Calculations on Ag2CaC2O6 (R-3) with DFT (r2SCAN) yield a net magnetic moment μ of 0.0 μ_B/atom.
With r²SCAN+rVV10, we obtain for CuCl2 (copper chloride) (P4_2/mnm) a net magnetic moment μ of 0.0 μ_B/atom.
With r²SCAN+rVV10, we obtain for ZnSi2O2N2 (R-3m) a net magnetic moment μ of 0.0 μ_B/atom.
With PBE+D3, we obtain for SiF4 (I-43m) a net magnetic moment μ of 0.0 μ_B/atom.
With r²SCAN+D3, we obtain for MgV3O6 (P-1) (remark: the magnetic order is undecided) a net magnetic moment μ of 0.0 μ_B/atom.
With DFT (r2SCAN), we obtain for Hg2Pd3VSe6 (P-3m1) a net magnetic moment μ of 0.0 μ_B/atom.
Calculations on the Lu-Pa-Pt compound LuPaPt2 (P2_1/m) with DFT (r2SCAN) yield a net magnetic moment μ of 0.0 μ_B/atom.
With DFT (r2SCAN), we obtain for the Ba-Ag-Al compound Ba2Ag6Al11 (R-3m) a net magnetic moment μ of 0.0 μ_B/atom.
Calculations on LiVH2 (lithium vanadium hydride) (C2/m) with DFT (r2SCAN) yield a net magnetic moment μ of 0.0 μ_B/atom.
With HSE06+D3, we obtain for Na2ZrCl6 (sodium zirconium chloride) (P-31m) a net magnetic moment μ of 0.0 μ_B/atom.
With DFT (PBE), we obtain for Mn3F8 (manganese fluoride) (P-1) a net magnetic moment μ of 0.5 μ_B/atom.
Calculations on the Ta-Re-Al compound TaRe3Al4 (P4mm) with DFT (r2SCAN) yield a net magnetic moment μ of 0.0 μ_B/atom.
With vdW-DF-cx, we obtain for Bi2HfO4Se (P4/mmm) a net magnetic moment μ of 0.0 μ_B/atom.
With DFT (r2SCAN), we obtain for Th2Te5Se (Pmmn) a net magnetic moment μ of 0.0 μ_B/atom.
Calculations on Tl3Ta3O6(BO3)2 (P-62m) with DFT (r2SCAN) yield a net magnetic moment μ of 0.0 μ_B/atom.
Calculations on PbZn2O4 (Imma) with DFT (r2SCAN) yield a net magnetic moment μ of 0.0 μ_B/atom.
Calculations on Ba2PdWO6 (barium palladium tungsten oxide) (Fm-3m) with DFT (r2SCAN) yield a net magnetic moment μ of 0.0 μ_B/atom.
With r²SCAN+U, we obtain for AgNiFeF6 (P42/mmc) a net magnetic moment μ of 0.0 μ_B/atom.
With r²SCAN+rVV10, we obtain for AgAuI2 (I-42d) a net magnetic moment μ of 0.0 μ_B/atom.
Calculations on the K-Hg-Bi compound KHgBi (P-6m2) with DFT-LDA yield a net magnetic moment μ of 0.0 μ_B/atom.
Calculations on U2Hf6N7 (uranium hafnium nitride) (Fm-3m) with DFT (r2SCAN) yield a net magnetic moment μ of 0.0 μ_B/atom.
With r²SCAN+rVV10, we obtain for PdSe2Cl6 (C2/c) a net magnetic moment μ of 0.0 μ_B/atom.
With DFT (r2SCAN), we obtain for AgCdF5 (silver cadmium fluoride) (P-1) a net magnetic moment μ of 0.0 μ_B/atom.
Calculations on the La-Ni-Rh compound La2Ni3Rh (R-3m) with DFT (r2SCAN) yield a net magnetic moment μ of 0.0 μ_B/atom.